DFT results

1. CsLiMoO4 (F-43m), holes: HSE06+SOC thermoelectric power (TEP) at 300 K with doping of 1e+18 per cubic centimetre 808 uV/K, thermoelectric power (TEP) at 300 K with doping of 1e+19 per cubic centimetre 610 uV/K, thermoelectric power (TEP) at 300 K with doping of 1e+20 per cubic centimetre 411 uV/K, thermoelectric power (TEP) at 300 K with doping of 1e+21 per cubic centimetre 213 uV/K
2. NH4BePO4 (Pna2_1, No. 33), p-type transport: HSE06+SOC thermoelectric power (TEP) at 300 K with doping of 1e+18 per cubic centimetre 684 uV/K, thermoelectric power (TEP) at 300 K with doping of 1e+19 per cubic centimetre 486 uV/K, thermoelectric power (TEP) at 300 K with doping of 1e+20 per cubic centimetre 291 uV/K, thermoelectric power (TEP) at 300 K with doping of 1e+21 per cubic centimetre 120 uV/K
3. LiCaN (Pnma, No. 62), CB electrons: r2SCAN+SOC thermoelectric power (TEP) at 300 K with doping of 1e+18 per cubic centimetre -349 uV/K, thermoelectric power (TEP) at 300 K with doping of 1e+19 per cubic centimetre -165 uV/K, thermoelectric power (TEP) at 300 K with doping of 1e+20 per cubic centimetre -47 uV/K
4. MgCd2Se3 (Imm2, No. 44), p-type transport: r2SCAN+SOC thermoelectric power (TEP) at 300 K with doping of 1e+18 per cubic centimetre 529 uV/K, thermoelectric power (TEP) at 300 K with doping of 1e+19 per cubic centimetre 335 uV/K, thermoelectric power (TEP) at 300 K with doping of 1e+20 per cubic centimetre 165 uV/K, thermoelectric power (TEP) at 300 K with doping of 1e+21 per cubic centimetre 58 uV/K